## Co₃NiSi₄ (space group R3, no. 146), dilute Sb impurity
r²SCAN results
solute–vacancy binding energy of antimony: 0.59 eV